Simulation summary

Calculations on Ag2GeMgS4 (I-4) with r2SCAN yield an incompressibility of 60 GPa.

With r2SCAN, we obtain for YBiO4 (P21/c) an incompressibility of 150 GPa.